one Re atom on free-standing monolayer 1H-MoSe2 with two Se vacancies, one in each face and as close as they can be, where it lands, in a periodic sheet of 79 atoms by r2SCAN+rVV10 => HOMO level, with the atom-side vacuum level as zero -4.82 eV, E$_{LUMO}$ − E$_{vac}$ (atom side) -4.48 eV
individual Re atom on a free-standing 1H-WS$_2$ membrane with a defect cut from its upper face by removing one W and three S atoms bonded to it, relaxed adsorption geometry, approach from above, periodic sheet of 77 atoms by r2SCAN+rVV10 => HOMO level, with the atom-side vacuum level as zero -5.59 eV, E$_{LUMO}$ − E$_{vac}$ (atom side) -5.06 eV
individual Hf atom on a free-standing 1H-MoTe$_2$ membrane with a single-atom Mo vacancy, adatom at its adsorption site, supercell with 62 sheet atoms by r2SCAN+rVV10 (remark: the spin state depends on the k-mesh) => HOMO level, with the atom-side vacuum level as zero -5.05 eV, E$_{LUMO}$ − E$_{vac}$ (atom side) -4.73 eV